Simulation summary

methylated a-SiO₂ (SiOCH model) with 2.8 Si-CH₃ and 1.4 OH per nm², reaction O-H* + Mo(NMe2)4 → O-Mo(NMe2)3* + HNMe2 (Mo(NMe2)4 = tetrakis(dimethylamido)molybdenum), 1.45 nm² supercell, gas pressure 10 Pa / transition-state theory on r2SCAN+rVV10 (remark: this method missed its lab check on sticking probabilities; its electronic state is in doubt; one patch of a glass that a learned potential made; the slab may have a lower form) / log10 of net reaction events per site per second at 150 °C, disregarding competing reactions 4.2 / log10 of net reaction events per site per second at 250 °C, disregarding competing reactions 4.1 / log10 of net reaction events per site per second at 350 °C, disregarding competing reactions 3.8 / log10 of net reaction events per site per second at 450 °C, disregarding competing reactions 3.1
Ru (0001), bare, reaction Hf(OtBu)4 → Hf(OtBu)3* + OtBu* (Hf(OtBu)4 = tetrakis(tert-butoxo)hafnium) at a full inhibitor layer of trimethoxy(propyl)silane (bound by Si(nPr)(OMe)3 → SiC6H15O3* + ½ H2; 1.9 per nm²), 1.57 nm² supercell, gas pressure 10 Pa / transition-state theory on rev-vdW-DF2//r2SCAN+rVV10 (remark: not checked against measurements; from a constrained structure, not a true saddle; the final products' energy is unknown; the inhibitors move aside, over an unknown barrier; with estimated vibrations) / log10 of net reaction events per site per second at 150 °C, disregarding competing reactions -42.9 / log10 of net reaction events per site per second at 250 °C, disregarding competing reactions -35.7 / log10 of net reaction events per site per second at 350 °C, disregarding competing reactions -30.8
Pt (111), bare, reaction BuSH → C4H9S* + H* (by C-H scission; BuSH = butanethiol), 1.07 nm² supercell, gas pressure 10 Pa / transition-state theory on rev-vdW-DF2//r2SCAN+rVV10 (remark: this method missed its lab check on sticking probabilities; assumes that the H is carried off; its electronic state is in doubt; with estimated vibrations) / log10 of net reaction events per site per second at 150 °C, disregarding competing reactions 2.8 / log10 of net reaction events per site per second at 250 °C, disregarding competing reactions 4.2 / log10 of net reaction events per site per second at 350 °C, disregarding competing reactions 4.3 / log10 of net reaction events per site per second at 450 °C, disregarding competing reactions 4.1
amorphous HfO2 with 6.7 OH per nm², reaction C4H10O3P* + H2 → BuPO3H2 + H* at a full inhibitor layer of butylphosphonic acid (bound by BuPO3H2 + OH* → PC4H10O3* + H2O; 3.3 per nm²), 1.19 nm² cell, gas at 10 Pa / transition-state theory on ωB97M-V//r2SCAN+rVV10 (remark: r2SCAN+rVV10 missed its lab check on layers' densities and losses; one patch of a glass that a learned potential made; the loss may only thin the layer) / log10 of net reaction events per site per second at 150 °C, disregarding competing reactions -35.1 / log10 of net reaction events per site per second at 250 °C, disregarding competing reactions -26.4 / log10 of net reaction events per site per second at 350 °C, disregarding competing reactions -20.5 / log10 of net reaction events per site per second at 450 °C, disregarding competing reactions -16.2
W (110), bare, reaction [S]* + HfCp(OMe)3 → OMe* + [S]Hf(C5H5)(OMe)2 (HfCp(OMe)3 = (cyclopentadienyl)trimethoxohafnium) at a full inhibitor layer of butanethiol (bound by BuSH → C4H9* + S* + ½ H2; 2.7 per nm²), 1.48 nm² supercell, gas pressure 10 Pa / transition-state theory on rev-vdW-DF2//r2SCAN+rVV10 (remark: not checked against measurements; no saddle was found; the products lie above the transition state; with estimated vibrations) / log10 of net reaction events per site per second at 150 °C, disregarding competing reactions -46.0 / log10 of net reaction events per site per second at 250 °C, disregarding competing reactions -36.5 / log10 of net reaction events per site per second at 350 °C, disregarding competing reactions -30.2
pristine (100) surface of TiN, reaction [C2H6N]* + Ru(EtCp)(dmpd) → dmpd* + [C2H6N]Ru(EtCp) (Ru(EtCp)(dmpd) = (2,4-dimethylpentadienyl)(ethylcyclopentadienyl)ruthenium) at a full inhibitor layer of bis(dimethylamino)dimethylsilane (bound by SiMe2(NMe2)2 → SiC4H12N* + C2H6N*; 1.1 per nm²), 1.78 nm² supercell, gas pressure 10 Pa / transition-state theory on optB88-vdW//r2SCAN+rVV10 (remark: not checked against measurements; a higher saddle may lie on the way; a structure isn't fully relaxed; an upper limit; assumes that the by-product leaves freely; from a constrained structure, not a true saddle; its electronic state is in doubt; the final products' energy is unknown; the true top may be higher; with estimated vibrations) / log10 of net reaction events per site per second at 150 °C, disregarding competing reactions -37.0 / log10 of net reaction events per site per second at 250 °C, disregarding competing reactions -30.2 / log10 of net reaction events per site per second at 350 °C, disregarding competing reactions -25.6
Si(110), with one H on each top Si atom, reaction Si-H* + GeH4 → Si-GeH3* + H2, 1.25 nm² cell, gas at 10 Pa / transition-state theory on r2SCAN+rVV10 (remark: this method missed its lab check on sticking probabilities; an upper limit) / log10 of net reaction events per site per second at 150 °C, disregarding competing reactions -24.6 / log10 of net reaction events per site per second at 250 °C, disregarding competing reactions -19.4 / log10 of net reaction events per site per second at 350 °C, disregarding competing reactions -15.9 / log10 of net reaction events per site per second at 450 °C, disregarding competing reactions -13.4
amorphous Si₃N₄ with 4.3×10¹⁴ cm⁻² NH₂ and 4.3×10¹⁴ cm⁻² NH, reaction N-H* + HfCl4 → N-HfCl3* + HCl at a full inhibitor layer of HCOOH (bound by HCOOH + NH2* → CHO2* + NH3; 4.3 per nm²), less one molecule per cell,, 1.16 nm² supercell, gas pressure 10 Pa / transition-state theory on ωB97M-V//r2SCAN+rVV10 (remark: not checked against measurements; its edge-sharing tetrahedra may be unusually reactive; one patch of a glass that a learned potential made; the slab has a lower form; with estimated vibrations) / log10 of net reaction events per site per second at 150 °C, disregarding competing reactions -6.3 / log10 of net reaction events per site per second at 250 °C, disregarding competing reactions -2.5 / log10 of net reaction events per site per second at 350 °C, disregarding competing reactions -0.3
Mo (110), bare, reaction Hf(NMe2)4 → Hf(NMe2)3* + NMe2* (Hf(NMe2)4 = tetrakis(dimethylamido)hafnium), 1.12 nm² supercell, gas pressure 10 Pa / transition-state theory on optB88-vdW//r2SCAN+rVV10 (remark: r2SCAN+rVV10 missed its lab check on sticking probabilities; a higher saddle may lie on the way; the product can fall back, so it assumes a further step that takes 1 s; with estimated vibrations) / log10 of net reaction events per site per second at 150 °C, disregarding competing reactions 2.9 / log10 of net reaction events per site per second at 250 °C, disregarding competing reactions 2.4 / log10 of net reaction events per site per second at 350 °C, disregarding competing reactions 2.1 / log10 of net reaction events per site per second at 450 °C, disregarding competing reactions 1.8
a-Al₂O₃ with a surface OH coverage of 7.2 per nm², reaction OH* + imidazole → N2C3H3* + H2O, 1.11 nm² supercell, gas pressure 10 Pa / transition-state theory on r2SCAN+rVV10 (remark: this method missed its lab check on sticking probabilities; one patch of a glass that a learned potential made; other bonds change too; the slab has a lower form) / log10 of net reaction events per site per second at 150 °C, disregarding competing reactions -12.1 / log10 of net reaction events per site per second at 250 °C, disregarding competing reactions -6.7 / log10 of net reaction events per site per second at 350 °C, disregarding competing reactions -4.4 / log10 of net reaction events per site per second at 450 °C, disregarding competing reactions -3.4
hydroxylated monoclinic ZrO2(-111), with 4.5 bridging OH per nm², reaction MoOCl4 → MoOCl3* + Cl*, 1.33 nm² cell, gas at 10 Pa / transition-state theory on HSE06-D3(BJ)//r2SCAN+rVV10 (remark: r2SCAN+rVV10 missed its lab check on sticking probabilities; includes a rearrangement of the surface; other bonds change too; the product can fall back, so it assumes a further step that takes 1 s; with estimated vibrations) / log10 of net reaction events per site per second at 150 °C, disregarding competing reactions 1.9 / log10 of net reaction events per site per second at 250 °C, disregarding competing reactions 1.9 / log10 of net reaction events per site per second at 350 °C, disregarding competing reactions 1.6 / log10 of net reaction events per site per second at 450 °C, disregarding competing reactions 1.3
Cu (111), bare, reaction [C5HF6O2]* + Ru(EtCp)2 → EtCp* + [C5HF6O2]Ru(EtCp)* (Ru(EtCp)2 = bis(ethylcyclopentadienyl)ruthenium) at a full inhibitor layer of hexafluoroacetylacetone (enol) (bound by Hhfac → C5HO2F6* + ½ H2; 2.7 per nm²), 1.48 nm² supercell, gas pressure 10 Pa / transition-state theory on optB88-vdW//r2SCAN+rVV10 (remark: not checked against measurements; from a constrained structure, not a true saddle; the final products' energy is unknown; with estimated vibrations) / log10 of net reaction events per site per second at 150 °C, disregarding competing reactions -32.9 / log10 of net reaction events per site per second at 250 °C, disregarding competing reactions -26.7 / log10 of net reaction events per site per second at 350 °C, disregarding competing reactions -22.5
amorphous Ta2O5 with 4.7 OH per nm², carrying the product of O-H* + Ru(dmbd)(CO)3 → O-Ru(CO)3(dmbd·H)*, reaction Ru(CO)3(dmbd·H)* + H2 → RuH(CO)3* + dmbd·H2, 1.27 nm² supercell, gas pressure 10 Pa / transition-state theory on HSE06-D3(BJ)//r2SCAN+rVV10 (remark: not checked against measurements; a higher saddle may lie on the way; one patch of a glass that a learned potential made; the precursor's own reaction is doubtful; the slab has a lower form) / log10 of net reaction events per site per second at 150 °C, disregarding competing reactions -3.1 / log10 of net reaction events per site per second at 250 °C, disregarding competing reactions -2.0 / log10 of net reaction events per site per second at 350 °C, disregarding competing reactions -1.2 / log10 of net reaction events per site per second at 450 °C, disregarding competing reactions -0.6
wurtzite-type CoO(0001) surface with a bridging OH coverage of 5.7 nm⁻² (model of the native oxide of Co), reaction Ru(EtCp)2 → C14H17Ru* + H* (by C-H scission; Ru(EtCp)2 = bis(ethylcyclopentadienyl)ruthenium) at a full inhibitor layer of butanethiol (bound by BuSH + OH* → C4H9S* + H2O; 5.7 per nm²), 1.40 nm² supercell, gas pressure 10 Pa / transition-state theory on r2SCAN+rVV10 (remark: not checked against measurements; from a constrained structure, not a true saddle; the final products' energy is unknown; with estimated vibrations) / log10 of net reaction events per site per second at 150 °C, disregarding competing reactions -71.9 / log10 of net reaction events per site per second at 250 °C, disregarding competing reactions -58.4 / log10 of net reaction events per site per second at 350 °C, disregarding competing reactions -49.2
a-MoO₃ with 4.1 OH/nm² (Mo native oxide model), reaction butanal → butanal* (bound by its C and its O), 1.46 nm² supercell, gas pressure 10 Pa / transition-state theory on rev-vdW-DF2//r2SCAN+rVV10 (remark: this method missed its lab check on sticking probabilities; a lower path may exist; one patch of a glass that a learned potential made; the product can fall back, so it assumes a further step that takes 1 s; with estimated vibrations) / log10 of net reaction events per site per second at 150 °C, disregarding competing reactions -9.7 / log10 of net reaction events per site per second at 250 °C, disregarding competing reactions -10.6 / log10 of net reaction events per site per second at 350 °C, disregarding competing reactions -11.3 / log10 of net reaction events per site per second at 450 °C, disregarding competing reactions -11.7